First-principles data

one scandium atom on an unsupported, defect-free monolayer of 1T-HfSe2, transition state for permeation through the layer; r2SCAN+rVV10 (remark: the spin state depends on the k-mesh); Hirshfeld magnetic moment of Sc 0.39 μ_B; net spin moment 3 μ_B